Computed values

GGA-PBEsol predicts that PdF4 (Fdd2) (+0.8% biaxial strain in the (001) plane) (remark: doubtful) has a static dielectric constant of 5.9.